## W₂Mo (space group #65), (0 1 0) facet, d_slab = 19.1 Å
DFT (PBE) results
electron work function: 4.0 eV

## InAlO₃ (space group #194)
DFT (PBEsol) results
lattice parameter a: 3.252 Å
c lattice constant: 11.88 Å
ρ: 5.792 g/cm^3
mean nearest-neighbour distance: 1.939 Å
shortest interatomic distance: 1.877 Å

## Ga5P2As3 (space group R3m), (11-20) surface, 5.9 Å film
DFT (r2SCAN) results
ionization potential: 5.4 eV

## HfNb₂TiSi₄ (space group #160)
DFT (r2SCAN) results
density of states within about 0.4 eV of the Fermi energy: 0.510 states/eV per atom

## Pb₃GeTeSe₃ (space group #8), chlorine atom occupying a selenium lattice site (Cl(Se)) (6-fold site), 16.7% Cl-doped
DFT (PBE) results
c lattice constant: 6.176 Å
mean dopant-site bond length (CN = 6): 3.210 Å
lattice volume change on a per-atom basis: 0.660 %

## HfZrN (space group Pmn21), C substituting for N, 1 in 8
DFT (r2SCAN) results
density of states within about 0.4 eV of the Fermi energy: 0.421 states/eV per atom

## ordered Mg₀.₈Zn₀.₂O (space group #166), nitrogen atom occupying an oxygen lattice site (N(O)) (site 3 of 3), 1 out of 20
SevenNet-l3i5 (machine-learned potential) results
substitution energy: 4.4 eV

## BaMg2P2 (space group P-3m1), (11-20) surface, 13.2 Å film
DFT (r2SCAN) results
ionization potential: 4.2 eV

## HfSnO4 (space group P-421m)
DFT (PBE) results
E_form: -2.6 eV/atom

## LaYAl₂O₆ (space group #155), neutral missing yttrium atom (v(Y)), 40-atom cell, μ_i = μ_i(pure element)
PET-OMat-S+D3(BJ) (machine-learned potential) results
defect formation energy: 12.3 eV

## SiGeN₂O (space group #4)
HSE06@PBE results
theoretical largest energy gap near the Fermi level: 5.378 eV
theoretical HOMO-LUMO energy gap ΔE_HL: 5.378 eV

## Sn2PtS3Se3, neutral S vacancy (site 1 of 3) in a sheet, 27-atom cell
HSE06@PBE results
remark: doubtful
ionization potential: 5.8 eV

## alpha-zirconium monosilicide, (1 0 0) facet, d_slab = 10.5 Å
DFT (PBEsol) results
remark: doubtful: it includes the strain energy of another functional's geometry
surface energy per unit area: 2.6 J/m²

## B2 W₀.₅Mo₀.₅
r²SCAN+rVV10 results
density of states within about 0.2 eV of the Fermi energy: 0.479 states/eV per atom
average band velocity magnitude at E_F: 6.596 10⁵ m/s

## tetragonal magnesium hydride, (1 0 0) facet, d_slab = 6.7 Å
hybrid DFT (HSE06) results
EA: 2.4 eV

## BeGa₂O₄ (space group #11)
DFT (r2SCAN) results
volume per atom: 11 Å³ per atom

## LiTlGe (space group #186), (101̄0) facet, d_slab = 11.7 Å
DFT (PBEsol) results
mean nearest-neighbour distance: 2.726 Å
extent of the slab's atomic coordinates along the surface normal: 9.731 Å
shortest interatomic distance: 2.502 Å

## Th2S3-type titanium(III) oxide (space group #62), (1 0 0) facet, d_slab = 3.9 Å
LDA+U results
remark: doubtful: it includes the strain energy of another functional's geometry
surface energy per unit area: 1.8 J/m²

## LiCuIn₂Se₄ (space group #82), titanium atom occupying an indium lattice site (Ti(In)) (site 1 of 2), 25% Ti-doped
DFT (PBE) results
net spin magnetisation per cell: 0.959 Bohr magnetons
maximum spin magnetic moment on a single atom: 0.664 Bohr magnetons

## InGa₃PAs₃ (space group #6), tellurium atom occupying an arsenic lattice site (Te(As)) (next to 2 Ga and 2 In), 1 out of 12
DFT (PBEsol) results
lattice parameter a: 5.741 Å
unit-cell edge length b: 4.067 Å
c lattice constant: 8.157 Å
mean dopant-site bond length (CN = 4): 2.764 Å
lattice volume change on a per-atom basis: 2.359 %

## TiV₃Al₂C₂ (space group #156), (112̄0) facet, d_slab = 7.3 Å
DFT (PBEsol) results
surface energy per unit area: 3.0 J/m²

## L12 TiPd₃ (space group #221), (1 1 1) facet, d_slab = 8.9 Å
DFT (PBEsol) results
surface energy per unit area: 1.9 J/m²

## LaSO (space group #64), (1 1 0) facet, d_slab = 8.0 Å
DFT (r2SCAN) results
mean nearest-neighbour distance: 2.197 Å
extent of the slab's atomic coordinates along the surface normal: 7.222 Å
shortest interatomic distance: 2.088 Å

## GeSe₂ (germanium diselenide) (space group #164), sheet, 1-layer slab
rev-vdW-DF2 results
electron work function: 5.8 eV

## MgZnSSe (space group P3m1), (11-20) surface, 6.1 Å film
DFT (PBE) results
ionization potential: 6.0 eV

## KCdSb (space group P4/nmm), (100) surface, 4.8 Å film
DFT (r2SCAN) results
theoretical energy band gap: 0.9 eV

## ordered Si₀.₈₇₅Ge₀.₁₂₅ (space group #215), tin atom occupying a germanium lattice site (Sn(Ge)), 1 out of 4
PBE0@PBE results
theoretical largest energy gap near the Fermi level: 1.495 eV
theoretical HOMO-LUMO energy gap ΔE_HL: 1.495 eV

## 4H-silicon carbide (space group #186), (101̄0) facet, 8.0 Å film with H-terminated surfaces
HSE06@PBE results
EA: 1.9 eV

## FeCo₂Ni₂ (space group #12)
DFT (r2SCAN) results
density of states within about 0.2 eV of the Fermi energy: 0.887 states/eV per atom
degree of spin polarisation around E_F: -70.33 %
maximum spin magnetic moment on a single atom: 2.863 Bohr magnetons

## Cu2NF (space group P-4m2), neutral N vacancy, 32-atom cell
DFT (PBE) results
average outward breathing displacement of the defect's nearest neighbours: -0.208 Å
maximum change in position of a host atom: 0.555 Å

## Al₂NP (space group #156), (112̄0) facet, d_slab = 3.5 Å
LAK results
remark: doubtful: it includes the strain energy of another functional's geometry
surface energy per unit area: 0.4 J/m²

## ThCu₂Ge₂, (100) film, ca. 8 Å thick, in the ordered crystal's own setting, outermost Cu sites occupied by Au
rev-vdW-DF2 results
remark: doubtful
density of states within about 0.2 eV of the Fermi energy: 0.528 states/eV per atom